At the DFT (r2SCAN) level, an O atom (bonded to 1 In, 1 Ga and 1 Zn; 2.90 Å from the defect) at an O vacancy holding one H (charge +1; as H on metal; the missing O was bonded to 2 In and 1 Ga; nearest metals Ga at 1.7 Å, In at 2.1 Å, Zn at 3.3 Å, In at 3.4 Å and In at 3.6 Å) in amorphous InGaZnO4 of low density (4.75 g/cm³) (remark: not checked against measurements; a learned potential made the glass; includes a lasting rearrangement of the glass; without the cell's charged background, about 0.2 eV higher per unit of positive charge; with the core hole its sign may differ) shows an initial-state O 1s binding-energy shift (relative to its element's mean in the defect-free film) of 0.04 eV and an initial-state O 1s binding-energy shift (relative to the same atom without the defect) of 0.19 eV.